crystal; symmetry; case; functional; remark; result
monolayer H-terminated Si(110) (one H per top Si atom) after adsorbing 3.2 HCl molecules per nm²; -; removal of one surface atom as SiHCl2(g), periodic surface cell, 1.25 nm² in area; RPBE//r²SCAN+rVV10; "not checked against measurements; a rebuilt layer, which a real surface needn't reach; an upper bound"; lowest removal energy found among the sites, with any ligands supplied by the surface 1.91 eV
amorphous Al2O3 with 7.2 OH per 100 Å² of surface; -; reaction O-H* + GaMe3 → O-GaMe2* + CH4 (GaMe3 = trimethylgallium), 1.11 nm² supercell, gas pressure 10 Pa; transition-state theory on HSE06-D3(BJ)//r²SCAN+rVV10; "not checked against measurements; one patch of a glass that a learned potential made; the slab has a lower form"; "Arrhenius activation energy for desorption of the gaseous product at 250 °C 0.12 eV; decadic logarithm of the rate constant for release of the gaseous product from the surface in s⁻¹ at 250 °C 11.3"
SrHg2; Imma; crystal structure from r²SCAN, cell edges a, b, c in order of increasing length; r²SCAN + spin-orbit coupling; -; "(ρ₀λ)_a, constant mean free path 20.2 ×10⁻¹⁶ Ω m²; b-axis ρ₀λ figure of merit in the constant-mean-free-path approximation 18.3 ×10⁻¹⁶ Ω m²; ρ₀λ product along c (constant mean free path approximation) 22.2 ×10⁻¹⁶ Ω m²; constant-mean-free-path ρλ (harmonic mean over the three principal axes) 20.1 ×10⁻¹⁶ Ω m²"
B + Ar system (two neutral atoms in free space); -; lowest-lying state found, central collision (b = 0), energy in the centre-of-mass frame; scalar-relativistic Hartree-Fock; not checked against measurements; "minimum internuclear distance at a collision energy of 1 eV 2.160 Å; minimum internuclear distance at a collision energy of 3 eV 1.681 Å; minimum internuclear distance at a collision energy of 10 eV 1.272 Å; minimum internuclear distance at a collision energy of 30 eV 1.006 Å; minimum internuclear distance at a collision energy of 100 eV 0.736 Å; minimum internuclear distance at a collision energy of 300 eV 0.4844 Å"
amorphous SiO2 with 4.1 OH per nm²; -; "C atom (in a molecule with no bond to the surface; bonded to 2 O and C) of intact adsorbed acetic acid, coverage 0.69 per nm²"; r²SCAN+rVV10; "one small patch, and a learned potential made the glass; the surface is metastable, as it has a lower form"; "shortest C–O bond length 1.23 Å; d_max(C–O) 1.32 Å; bond length d(C-C) 1.49 Å; vertical distance above the highest heavy atom of the adsorbate-free surface -0.5 Å"
a-InGaZnO4 at a low density of 5.24 g/cm³; -; Zn atom (bonded to 4 O at 1.89 to 1.98 Å), no defects, quench #5; HSE06 on r²SCAN geometries; "such values missed their lab check; a learned potential made the glass"; C_Q(⁶⁷Zn) 21.8 MHz
Hf (single atom) / free-standing pristine 1L 1H-NbS2; -; relaxed adsorption geometry; rev-vdW-DF2; -; "Bader charge of Hf 1.63 e; site-projected moment of Hf (Hirshfeld scheme) 0.00 μ_B; net magnetic moment (spin) 0 μ_B; closest Hf–S distance 2.32 Å; closest Hf–Nb distance 3.13 Å"
amorphous In-Zn-O with In:Zn = 1:1; -; "O atom (bonded to 4 Zn; 3.74 Å from the defect) at an O vacancy holding two H (charge +2; as one H on metal and a hydroxyl; the missing O was bonded to 3 In and 1 Zn; nearest metals Zn at 1.9 Å, In at 2.2 Å, In at 2.2 Å, In at 2.7 Å and Zn at 3.3 Å)"; HSE06 on r²SCAN geometries; "such values missed their lab check; a learned potential made the glass; the structure isn't a minimum in HSE06"; ¹⁷O quadrupole coupling C_Q (eQV_zz/h) 2.40 MHz